Formula & Symmetry & Case & Theory & Result \\
\hline
orthorhombic ordered PbAs$_{0.5}$P$_{0.5}$ & Amm2, no. 38 & - & PET-MAD-S 1.6 (machine-learned potential) & atomic volume 26.4 Å3/atom \\
monoclinic In$_8$Al$_2$As$_8$BiSb & Pm, no. 6 & - & HSE06 hybrid DFT & calculated lowest direct band-gap energy E$_{dir}$ 0.167 eV \\
monoclinic Mg$_2$Ta$_2$O$_7$ & C2/m, no. 12 & - & optB88-vdW & hole effective mass (harmonic mean over directions) 1.579 m_0 \\
CGe11Si2 & R3m & - & SOGGA & density of states within about 0.4 eV of the Fermi energy 0.076 states/eV per atom \\
rhombohedral Ca$_2$NCl & R$\bar{3}$m, no. 166 & - & LDA (VWN) & calculated lowest direct band-gap energy E$_{dir}$ 2.190 eV \\
tetragonal Cu$_2$SiS$_4$ & I$\bar{4}$2m, no. 121 & - & SOGGA & heat of formation -0.35 eV atom⁻¹ \\
tetragonal Hf$_2$CrZn & P4/mmm, no. 123 & - & DFT (PBEsol) & density of states within about 0.2 eV of the Fermi energy 0.991 states/eV per atom; average Fermi velocity 3.046 10⁵ m/s; G$_H$ 50.04 GPa; Hill-averaged Young's modulus 133.6 GPa; C11 213.9 GPa; C12 104.4 GPa \\
cubic TiCoPtAl & F$\bar{4}$3m, no. 216 & +2.4% strain along the [001] axis, no transverse cell relaxation & r2SCAN+rVV10 & density of states within about 0.2 eV of the Fermi energy 0.209 states/eV per atom; average Fermi velocity 2.881 10⁵ m/s; spin polarization P close to the Fermi level 80.66 %; largest on-site spin moment 1.702 μB; strain energy per atom 5.978 meV per atom; uniaxial stress (+ tensile, − compressive) 5.893 GPa \\
AgAuGa2Se8 & P-1 & - & MACE-MPA-0 (machine-learned potential) & heat of formation -0.15 eV atom⁻¹ \\
triclinic CdAuF$_5$ & P$\bar{1}$, no. 2 & -0.75% equibiaxial strain in (001) & evGW0@r2SCAN & calculated lowest direct band-gap energy E$_{dir}$ 6.909 eV \\
tetragonal SrLaFe$_2$O$_5$ & P4/mmm, no. 123 & - & r2SCAN meta-GGA & density of states within about 0.2 eV of the Fermi energy 0.229 states/eV per atom; spin polarization P close to the Fermi level -61.52 %; largest on-site spin moment 3.713 μB \\
tetragonal Mn$_2$FeCoC$_4$ & I$\bar{4}$, no. 82 & - & r2SCAN meta-GGA & net magnetization 0.39 μB/atom \\
cubic ZrTa$_3$C$_4$ & Pm$\bar{3}$m, no. 221 & constrained to the Ta$_3$MoC$_4$ lattice & r2SCAN meta-GGA & density of states within about 0.2 eV of the Fermi energy 0.262 states/eV per atom \\
trigonal In$_4$Al$_2$N$_5$P & P3m1, no. 156 & - & DFT-LDA & density of states within about 0.4 eV of the Fermi energy 0.084 states/eV per atom \\
tetragonal Zr$_2$CdAl & P4/mmm, no. 123 & - & HSE06 hybrid DFT & density of states within about 0.2 eV of the Fermi energy 0.462 states/eV per atom; average Fermi velocity 6.416 10⁵ m/s \\
SnZnSSe & P63mc & - & r2SCAN meta-GGA & hole effective mass (harmonic mean over directions) 0.443 m_0 \\